| crystal | symmetry | theory | free-carrier plasma frequency [eV] | root mean square electron velocity on the Fermi surface [×10⁶ m/s] | Allen–Dynes logarithmically averaged phonon energy [meV] | α²F(ω)/ω-weighted RMS phonon energy [meV] | EPC constant λ × second moment of the phonon energy ⟨ω²⟩ [meV²] | phonon energy at which the cumulative electron-phonon coupling λ(ω) reaches half its total [meV] |
|---|---|---|---|---|---|---|---|---|
| NaAu2 | Fd-3m | r2SCAN | 5.8 | 1.04 | 7.6 | 9.4 | 27 | 7.1 |
| L12 Ga₃Ho | - | r2SCAN | 7.3 | 0.94 | 12 | 14 | 140 | 12 |